Simulation summary

Y₂Co₃In in P6₃/mmc, spin-restricted / r²SCAN / ρ_calc: 7.61 g/cm3 / cohesive energy Ec: 4.14 eV atom⁻¹ / density of states at the Fermi level: 0.949 per eV per atom
K₂ThF₆ in P3̄1m / PBE0 / volume per atom: 20.9 A^3/atom
LiCo₂F₆ in P4₂/mnm / r²SCAN / calculated Eg^dir: 0.10 eV
Be₂VN₃ in Cc / r²SCAN / calculated energy gap: 2.29 eV
Ca₂(CN₂)F₂ in P3̄m1 / r²SCAN / formation enthalpy: -2.39 eV atom⁻¹
NaMnFeAs₂ in P4₂/mmc, element: Na / a learned potential, harmonic, on a structure that the potential relaxed and DFT didn't / lowest Γ-point optical phonon frequency from a machine-learned potential (negative if imaginary): 27 cm^-1 / ML-potential frequency of the top Gamma-point phonon excluding the LO shift: 276 cm^-1 / lowest vibrational wavenumber among modes that double the unit cell (machine-learned force field, negative when imaginary): 18 cm^-1 / frequency of the most unstable phonon mode with a machine-learned interatomic potential (negative, or 0 if all modes are stable): 0 cm^-1 / maximum phonon frequency (machine-learning potential): 285 cm^-1 / average vibrational frequency calculated with a machine-learned force field: 161 cm^-1
Cs2AgNiF6 in I4/mmm / r2SCAN+U / formation enthalpy: -2.35 eV atom⁻¹
MnIr₂Se₄ in Fd3̄m / r2SCAN+rVV10 / maximum magnetic moment on an individual atom: 4.16 Bohr magnetons / magnetic polarization J: 0.00 T / energy gain of the FM state over the most stable alternative spin configuration: -59 meV per magnetic atom
ScOI in Pmmn / HSE06+D3 / magnetization M: 0.00 μB/atom
W3Be in Pm-3n / PBE / formation enthalpy: 0.13 eV atom⁻¹
NaNbV₂O₆ in C2/m / r2SCAN+U / magnetization M: 0.00 μB/atom
rhombohedral As₂Te₃ / r2SCAN+D4 / calculated offset of the lowest direct gap above the band gap Eg in a free-standing single layer: 0.08 eV / ionisation energy of a free-standing layer: 4.98 eV / vacuum potential step across an isolated monolayer: 0.00 eV / calculated band gap shift of the free-standing single layer relative to the bulk: 0.39 eV / net magnetic moment per unit area of a freestanding monolayer: 0 μB per nm²
BeHfN₂ in P3m1 / r2SCAN+rVV10 / volume per atom: 10.3 A^3/atom
AcFe₅As₃ in P2₁/m / r²SCAN / ρ_calc: 7.83 g/cm3 / energy relative to competing phases: 119 meV/atom / cohesive energy Ec: 4.26 eV atom⁻¹ / density of states at the Fermi level: 0.51 per eV per atom
Tl₂PbZrS₄ in C2/c / PBE / formation enthalpy: -0.90 eV atom⁻¹
MnCoGa₂ in I4/mmm / r²SCAN / ρ_calc: 8.00 g/cm3 / cohesive energy Ec: 3.54 eV atom⁻¹ / density of states at the Fermi level: 0.26 per eV per atom
CdInGaTe4 in I-4 / HSE06 / formation enthalpy: -0.50 eV atom⁻¹
ScZr₂TaO₈ in I4̄2m / r²SCAN / magnetization M: 0.00 μB/atom
W₃Te₂Se₄ in Cmcm / r2SCAN+rVV10 / formation enthalpy: -0.43 eV atom⁻¹
Li₂Fe₃O₅ in P1̄ / r²SCAN / formation enthalpy: -1.79 eV atom⁻¹
Ni₂O₂(OH) in Cmc2₁ / r2SCAN+U / maximum magnetic moment on an individual atom: 1.65 Bohr magnetons / magnetic polarization J: 0.00 T / energy gain of the FM state over the most stable alternative spin configuration: -8 meV per magnetic atom
CeFeSi-type GdTiGe / r²SCAN / formation enthalpy: -0.80 eV atom⁻¹
Sc(SO4)Br in P4/nmm / G0W0 with the Bethe-Salpeter equation (from r2SCAN) (remark: estimated for the indirect exciton, with the direct one at 5.39 eV) / calculated optical band gap (G0W0-BSE): 5.26 eV
Cd₃Mn₂S₅ in I4̄m2 / r²SCAN / maximum magnetic moment on an individual atom: 4.17 Bohr magnetons / magnetic polarization J: 0.00 T / energy gain of the FM state over the most stable alternative spin configuration: -130 meV per magnetic atom
Gd₂MnFeC₄ in Pmm2 / r²SCAN (remark: the magnetic order is undecided) / maximum magnetic moment on an individual atom: 7.03 Bohr magnetons / magnetic polarization J: 1.16 T / magnitude of the spin polarization at the Fermi level: 3 % / energy gain of the FM state over the most stable alternative spin configuration: -45 meV per magnetic atom
CuCoO3 in R-3 / r2SCAN+rVV10 / maximum magnetic moment on an individual atom: 0.83 Bohr magnetons / magnetic polarization J: 0.00 T / energy gain of the FM state over the most stable alternative spin configuration: -31.4 meV per magnetic atom
TlPbF₃ in R3c / r2SCAN+rVV10 / volume per atom: 19.1 A^3/atom
LiTl₂AlF₆ in Fm3̄m / r2SCAN+rVV10 / formation enthalpy: -3.00 eV atom⁻¹
CsFeO₂ in Immm / r2SCAN+U / volume per atom: 21.3 A^3/atom
Pb₂Bi₄Sb₂Te₁₁ in R3̄m / r²SCAN / volume per atom: 35.5 A^3/atom
PrBi₂O₄Cl in P4/mmm / r2SCAN+rVV10 / ρ_calc: 7.86 g/cm3 / energy relative to competing phases: -58 meV/atom
BaAcSn₂ in Fm3̄m / r2SCAN+rVV10 / formation enthalpy: -0.67 eV atom⁻¹